Calculated properties

HSE06 hybrid DFT predicts that the (010) Sc3AsTe3 surface (space group P2_1/m) (thickness t = 9.9 Å) (remark: doubtful: this k-mesh is coarse for a metal) has an E_vac − E_CBM of 4.81 eV.